Simulation summary

compound	space group	case	method	remark	surface energy [J/m²]
KInTe2	I4/mcm	(100) surface, 12.8 Å film	GGA-PBEsol	-	0.20
Pd6NiIn5	Immm	(001) surface, 12.9 Å film	PET-OMat-S (machine-learned potential)	-	0.70
tetragonal Y2Au2Bi intermetallic	P4/mbm	(101) surface, 10.3 Å thin film	HSE	doubtful: it includes the strain energy of another functional's geometry	1.00
hexagonal PdNi5 intermetallic	P-62m	(10-10) surface, 15.1 Å thin film	r²SCAN	doubtful: it includes the strain energy of another functional's geometry	2.22
cubic francium selenide Fr2Se	Fm-3m	(110) surface, 11.9 Å thin film	r²SCAN	-	0.18
trigonal Ga3BN2P2	P3m1	(11-20) surface, 6.7 Å thin film	GGA-PBEsol	-	0.56
tetragonal sodium silver chloride NaAg2Cl3	I4/mmm	(100) surface, 5.8 Å thin film	GGA-PBEsol	-	0.37
tetragonal Ti4AgAl5 intermetallic	P4/mmm	(110) surface, 6.0 Å thin film	r²SCAN	-	1.72
rhombohedral yttrium selenide Y3Se2	R-3c	(10-11) surface, 5.7 Å thin film	GGA-PBEsol	-	0.88
tetragonal Hf2ZnIn intermetallic	P4/mmm	(110) surface, 10.7 Å thin film	HISS	doubtful: it includes the strain energy of another functional's geometry	1.63
rhombohedral indium bismuth oxide InBiO2	R-3m	(10-10) surface, 8.7 Å thin film	HISS	doubtful: it includes the strain energy of another functional's geometry	0.85
hexagonal lutetium copper silicide LuCuSi	P6_3/mmc	(11-20) surface, 8.1 Å thin film	optB88-vdW	doubtful: it includes the strain energy of another functional's geometry	1.74
hexagonal ScPd6Sn2 intermetallic	P-62m	(10-10) surface, 19.4 Å thin film	r²SCAN	-	1.22
orthorhombic barium zinc oxide BaZnO2	Pna2_1	(010) surface, 11.0 Å thin film	r²SCAN	-	0.56
cubic americium phosphide AmP	Fm-3m	(110) surface, 8.0 Å thin film	r²SCAN	-	1.30
orthorhombic Co3NiCu3 intermetallic	Imm2	(010) surface, 8.7 Å thin film	EAM (force field)	-	1.82